Crystal, Space group, Theory, Incompressibility [GPa], experiment
C₆Si₅Sn, No. 6, MACE-MPA-0 (machine-learned potential), 191, -
cubic zinc indium sulfide, No. 227, GGA-PBEsol, 77, -
orthorhombic indium monosulfide, No. 58, PET-OMAD-S (machine-learned potential), 32, -
AgNi, No. 187, PET-OMat-S (machine-learned potential), 130, -
C₂N₃Nb₅, No. 71, PET-OMAD-S (machine-learned potential), 291, -
AlO₆V₃, No. 146, SevenNet-0 (machine-learned potential), 181, -
N₄PbSi₂, No. 122, PET-OMat-S (machine-learned potential), 173, -
Fe₂KO₄Sc, No. 123, PET-OMat-S (machine-learned potential), 72, -
Ru4GeSi3, R3, MACE-MPA-0 (machine-learned potential), 171, -
NaGe5, P-421m, PET-OMat-S (machine-learned potential), 46, -
SnGe, P63mc, GFN1-xTB (tight binding), 65, -
NiZnIn2, P-3m1, PET-OMat-S (machine-learned potential), 62, -
AlBi₂In, No. 38, PW91, 43, -
C₃Ge₂Pb₅, No. 44, PET-OMat-S (machine-learned potential), 54, -
L12 yttrium trialuminide, No. 221, GGA-PBEsol, 81, -
B1 indium phosphide, -, GGA-PBE, 74, "bulk modulus 130 GPa (6-coordinate, high-pressure phase)"